Calculated properties

binary-encounter-Bethe (BEB) theory on G0W0 levels//ωB97X-D3(BJ) gives gaseous B(NH3) (name: ammineboron) (remark: not checked against measurements) a total electron-impact ionization cross section at 8 eV of 0.599 Å², a total electron-impact ionization cross section at 10 eV of 1.40 Å², a total electron-impact ionization cross section at 12 eV of 2.18 Å², a total electron-impact ionization cross section at 15 eV of 3.06 Å², a total electron-impact ionization cross section at 20 eV of 4.15 Å² and a total electron-impact ionization cross section at 30 eV of 5.66 Å². binary-encounter-Bethe (BEB) theory on G0W0 levels//ωB97X-D3(BJ) predicts that gaseous MoCp2Br (name: bromobis(cyclopentadienyl)molybdenum) (remark: not checked against measurements) has a total electron-impact ionization cross section at 8 eV of 0.678 Å², a total electron-impact ionization cross section at 10 eV of 2.14 Å², a total electron-impact ionization cross section at 12 eV of 4.99 Å², a total electron-impact ionization cross section at 15 eV of 9.54 Å², a total electron-impact ionization cross section at 20 eV of 17.1 Å² and a total electron-impact ionization cross section at 30 eV of 27.4 Å². binary-encounter-Bethe (BEB) theory on G0W0 levels//ωB97X-D3(BJ) predicts that gaseous W(C2H4)(CO)5 (name: pentacarbonyl(ethylene)tungsten) (remark: not checked against measurements) has a total electron-impact ionization cross section at 8 eV of 0.0540 Å², a total electron-impact ionization cross section at 10 eV of 1.15 Å², a total electron-impact ionization cross section at 12 eV of 2.33 Å², a total electron-impact ionization cross section at 15 eV of 4.18 Å², a total electron-impact ionization cross section at 20 eV of 9.29 Å² and a total electron-impact ionization cross section at 30 eV of 17.6 Å². binary-encounter-Bethe (BEB) theory on G0W0 levels//ωB97X-D3(BJ) gives gaseous Rh(CO) (name: carbonylrhodium) (remark: not checked against measurements) a total electron-impact ionization cross section at 8 eV of 0.0438 Å², a total electron-impact ionization cross section at 10 eV of 0.583 Å², a total electron-impact ionization cross section at 12 eV of 1.56 Å², a total electron-impact ionization cross section at 15 eV of 2.84 Å², a total electron-impact ionization cross section at 20 eV of 4.92 Å² and a total electron-impact ionization cross section at 30 eV of 7.66 Å². binary-encounter-Bethe (BEB) theory on G0W0 levels//ωB97X-D3(BJ) gives gaseous Nb(SH)4 (name: tetrakis(sulfanyl)niobium) (remark: not checked against measurements) a total electron-impact ionization cross section at 8 eV of 0.00490 Å², a total electron-impact ionization cross section at 10 eV of 0.295 Å², a total electron-impact ionization cross section at 12 eV of 1.94 Å², a total electron-impact ionization cross section at 15 eV of 5.66 Å², a total electron-impact ionization cross section at 20 eV of 11.3 Å² and a total electron-impact ionization cross section at 30 eV of 18.1 Å². binary-encounter-Bethe (BEB) theory on G0W0 levels//ωB97X-D3(BJ) predicts that gaseous Co(CO)2(NO)(thf) (name: dicarbonyl(nitrosyl)(tetrahydrofuran)cobalt) (remark: not checked against measurements; spin-contaminated) has a total electron-impact ionization cross section at 8 eV of 0.0872 Å², a total electron-impact ionization cross section at 10 eV of 0.681 Å², a total electron-impact ionization cross section at 12 eV of 1.41 Å², a total electron-impact ionization cross section at 15 eV of 3.02 Å², a total electron-impact ionization cross section at 20 eV of 7.63 Å² and a total electron-impact ionization cross section at 30 eV of 15.5 Å². binary-encounter-Bethe (BEB) theory on G0W0 levels//ωB97X-D3(BJ) predicts that gaseous Mg(NH2)(NEt2) (name: amido(diethylamido)magnesium) (remark: not checked against measurements) has a total electron-impact ionization cross section at 8 eV of 0.0905 Å², a total electron-impact ionization cross section at 10 eV of 0.768 Å², a total electron-impact ionization cross section at 12 eV of 1.67 Å², a total electron-impact ionization cross section at 15 eV of 3.92 Å², a total electron-impact ionization cross section at 20 eV of 8.52 Å² and a total electron-impact ionization cross section at 30 eV of 14.9 Å². binary-encounter-Bethe (BEB) theory on Hartree-Fock orbitals with an ωB97M-V threshold predicts that gaseous Nb(NtBu)Br (name: bromo(tert-butylimido)niobium) (remark: not checked against measurements) has a total electron-impact ionization cross section at 8 eV of 0.152 Å² and a total electron-impact ionization cross section at 10 eV of 0.710 Å².